Calculated properties

ThPt₂ in I4/mmm, tetragonal
functional: r2SCAN meta-GGA
electronic density of states at the Fermi level N(E_F): 0.29 per eV per atom

La4RuAg3 in P4/mmm
functional: r2SCAN meta-GGA
number of 5d electrons per lanthanum atom in filled states: 2.3
occupied La 5d band centre relative to E_F: -1.82 eV
number of 4f electrons per lanthanum atom in filled states: 0.2
occupied La 4f band centre relative to E_F: -1.49 eV
number of 4d electrons per ruthenium atom in filled states: 7.4
occupied Ru 4d band centre relative to E_F: -1.72 eV

LaMg₅P₄ in P3̄m1, trigonal
functional: r2SCAN meta-GGA
reflectivity (450 nm): 30 %
reflectivity (550 nm): 26 %
reflectivity (633 nm): 23 %
reflectivity (650 nm): 22 %

Cr₂Pt₉Ga in P4/mmm, tetragonal
functional: r2SCAN meta-GGA
saturation magnetization: 0.39 T
spin polarization at the Fermi level: 40 %

YFeGe₂O₇ in C2/m, monoclinic
functional: r2SCAN+U
E_form: -2.4 eV per atom

Lu₂CI₂ in R3̄m, rhombohedral
functional: r2SCAN+rVV10
in-plane (ab) hole effective mass: 0.41 mₑ
hole effective mass along the c axis: 3.5 mₑ

ScZr₂Rh₉ in P4/mmm, tetragonal
functional: r2SCAN meta-GGA
Zr quadrupolar coupling magnitude: 0.715 MHz
highest Zr NQR frequency: 0.215 MHz

K₃CeAc₂O₆ in C2/m, monoclinic
functional: r2SCAN+U shifted to the HSE06 gap
long-wavelength index of refraction: 1.82
optical permittivity ε_opt: 3.30
real refractive index (589 nm): 1.85
long-wavelength birefringence: 0.078
birefringence value (Δn) at λ = 589 nm: 0.086
direct optical absorption onset E_onset at 1 μm⁻¹: 3.30 eV

SrNi₅Sb₂ in Immm, orthorhombic
functional: r2SCAN meta-GGA
imaginary part of the interband dielectric function at 3 eV: 7.7
imaginary part of the interband dielectric function at 5 eV: 8.3

Li3Mg5SnAs3 in R3m
functional: r2SCAN meta-GGA
electron effective mass m*: 0.31 mₑ

K₂FeC₄O₄ in Fddd, orthorhombic
functional: r2SCAN + SOC
valence-band spin splitting: 0.00 meV
coefficient α of the SOC-induced valence-band spin splitting: 0.00 eV Å
spin splitting of the conduction band: 0.00 meV
spin-splitting coefficient α for conduction electrons: 0.00 eV Å

CsReCl₆ in C2/c, monoclinic
functional: HSE06 hybrid DFT
calculated direct band gap: 0.90 eV

CrPt₃Cu₂ in Cmmm, orthorhombic
functional: r2SCAN meta-GGA
average Bader volume per Cr atom: 9.5 Å3
average Bader volume per Pt atom: 17.4 Å3
average Bader volume per Cu atom: 10.3 Å3

Rb2GeTeO6 in R3
functional: r2SCAN meta-GGA
splitting of the top two valence bands: 0.02 eV

AuCrSnS₃ in Cmcm, orthorhombic
functional: r2SCAN meta-GGA
effective electron mass in the a direction: 0.64 mₑ
electron effective mass along the b axis: 0.78 mₑ
conduction-band effective mass along c: 6.2 mₑ

La₈As₃Se₄S in R3̄m, rhombohedral
functional: r2SCAN+rVV10
ε_1 at 633 nm: 3.2
optical dielectric constant (imaginary part, 633 nm): 1.4